When Cr1 Ge1 Ru2 in Fm3̄m is calculated with GGA-PBE, the density is 10.04 g/cm³, the energy above competing phases is -76 meV/atom, the cohesive energy is 5.56 eV/atom and the states at Fermi level is 0.04 per eV per atom. When As2 Gd2 Sc1 in P4/mbm is calculated with GGA-PBE, the density is 7.23 g/cm³, the energy above competing phases is 21 meV/atom, the cohesive energy is 4.69 eV/atom and the states at Fermi level is 1.07 per eV per atom. When Cu1 P2 Ti5 in C2 is calculated with r²SCAN, the density is 5.16 g/cm³, the cohesive energy is 5.00 eV/atom and the states at Fermi level is 0.652 per eV per atom. When F6 Rb2 W1 in P3̄m1 is calculated with r²SCAN+U, the density is 5.17 g/cm³ and the energy above competing phases is -35 meV/atom. We ran r²SCAN on Co2 Pt2 V1 in R3̄m and found that its density is 14.00 g/cm³, its energy above competing phases is 214 meV/atom, its cohesive energy is 5.25 eV/atom and its states at Fermi level is 0.70 per eV per atom. When Cu4TiS4 in Cm is calculated with GGA-PBE, the density is 4.14 g/cm³, the energy above competing phases is 24 meV/atom and the cohesive energy is 4.11 eV/atom. When Bi1 La1 Te1 in Pnma is calculated with r²SCAN, the density is 7.90 g/cm³, the energy above competing phases is 50 meV/atom and the cohesive energy is 4.20 eV/atom. We ran GGA-PBEsol on Co5 H2 Ru13 in P3m1 and found that its density is 11.59 g/cm³ and its states at Fermi level is 0.79 per eV per atom. We ran r²SCAN on Cu1 Hg2 Te4 Tl1 in I4̄2m and found that its density is 7.33 g/cm³, its energy above competing phases is 12 meV/atom, its cohesive energy is 2.18 eV/atom and its states at Fermi level is 0.027 per eV per atom. When U2O3(AsO4)2 in I4/mmm (no spin) is calculated with r²SCAN, the density is 4.41 g/cm³ and the cohesive energy is 5.51 eV/atom. We ran r²SCAN+rVV10 on La1 Rb1 Se2 in R3̄m and found that its density is 4.72 g/cm³, its energy above competing phases is -142 meV/atom and its cohesive energy is 4.70 eV/atom. When Bi1 I1 La2 Te1 in R3m is calculated with r²SCAN+rVV10, the density is 6.12 g/cm³, the energy above competing phases is 115 meV/atom and the cohesive energy is 4.50 eV/atom. We ran r²SCAN on Ba1 O4 Sb2 in P2₁ and found that its density is 4.67 g/cm³, its energy above competing phases is 74 meV/atom and its cohesive energy is 4.55 eV/atom. We ran GGA-PBE on Cs2 S6 Sc2 Sn1 in P3̄1m and found that its density is 3.54 g/cm³, its energy above competing phases is 40 meV/atom and its cohesive energy is 4.21 eV/atom. When Co1 Fe1 Ga1 O4 in Imma is calculated with r²SCAN+U, the density is 5.63 g/cm³ and the energy above competing phases is 26 meV/atom. When Au1 Ga1 Te2 in Ibam is calculated with r²SCAN+rVV10, the density is 7.57 g/cm³, the energy above competing phases is 2 meV/atom and the cohesive energy is 3.22 eV/atom. We ran r²SCAN+U on Co2 O5 Pt1 in C2/c and found that its density is 7.80 g/cm³ and its energy above competing phases is 86 meV/atom. When Li3PrSb2 in P-3m1 is calculated with r²SCAN+rVV10, the density is 4.99 g/cm³, the energy above competing phases is -26 meV/atom and the states at Fermi level is 0.02 per eV per atom. We ran GGA-PBEsol on Au5 Rb4 in R3̄m and found that its density is 7.74 g/cm³ and its states at Fermi level is 0.34 per eV per atom. When K1 O8 S2 V1 in C2/m is calculated with r²SCAN, the density is 2.83 g/cm³, the energy above competing phases is -47 meV/atom and the cohesive energy is 4.76 eV/atom. When Cu1 Fe5 O8 in F4̄3m is calculated with r²SCAN+U, the density is 5.21 g/cm³ and the energy above competing phases is 56 meV/atom. When Be1 Li1 O4 Sb1 in Imma is calculated with r²SCAN, the density is 5.14 g/cm³, the energy above competing phases is 178 meV/atom and the cohesive energy is 4.75 eV/atom. When TlGeCl3 in R3m is calculated with r²SCAN, the density is 2.88 g/cm³ and the cohesive energy is 2.96 eV/atom. When Ba1 O8 S2 Sn1 in P3̄ (spin polarization neglected) is calculated with GGA-PBE, the density is 3.66 g/cm³ and the cohesive energy is 4.77 eV/atom. When potassium hexafluorogallate (K₃GaF₆) in Fm3̄m is calculated with r²SCAN+rVV10, the density is 3.10 g/cm³, the energy above competing phases is 29 meV/atom and the cohesive energy is 4.16 eV/atom. We ran r²SCAN+rVV10 on FrCsTe in F-43m and found that its density is 4.51 g/cm³ and its energy above competing phases is 34 meV/atom. When Mg3 O12 Pd5 in Immm is calculated with r²SCAN, the density is 6.07 g/cm³, the energy above competing phases is 61 meV/atom and the cohesive energy is 4.20 eV/atom. We ran r²SCAN on KRuO2F in I41/a and found that its density is 4.45 g/cm³ and its cohesive energy is 4.33 eV/atom. We ran r²SCAN+rVV10 on I1 Sb1 Sr2 in P6₃/mmc and found that its density is 4.46 g/cm³ and its cohesive energy is 3.52 eV/atom. When Cl3 Ti1 Tl1 in Cmcm is calculated with r²SCAN+U+rVV10, the density is 4.71 g/cm³ and the energy above competing phases is 6 meV/atom. When Au1 Dy1 Si1 in P6₃mc is calculated with r²SCAN, the density is 10.50 g/cm³, the energy above competing phases is -19 meV/atom and the states at Fermi level is 0.40 per eV per atom. We ran r²SCAN on C3 La2 N12 Na2 in C2/m and found that its density is 3.09 g/cm³, its energy above competing phases is 49 meV/atom and its cohesive energy is 5.33 eV/atom.